Calculated properties

gas-phase dissociative electron attachment e⁻ + SnMe3(OiPr) → SnMe2(OiPr)⁻ + CH3 by B2GP-PLYP-D3(BJ)//ωB97X-D3(BJ) (remark: not checked against measurements) -> thermochemical threshold energy at 0 K 0.89 eV
gas-phase dissociative ionization e⁻ + GaMe2(NHtBu) → GaMe(NHtBu) + CH3⁺ + 2 e⁻ by r2SCAN-D4//ωB97X-D3(BJ) (remark: not checked against measurements) -> thermochemical threshold energy at 0 K 13.13 eV